Computed values

In2La6Ge (P-62m, #189)
functional: r2SCAN meta-GGA
indium 5p occupation number per atom: 2.2
In 5p-band center vs. EF (occupied states): -1.03 eV
germanium 4s occupation number per atom: 1.4
Ge 4s-band center vs. EF (occupied states): -7.97 eV
germanium 4p occupation number per atom: 2.9
Ge 4p-band center vs. EF (occupied states): -1.87 eV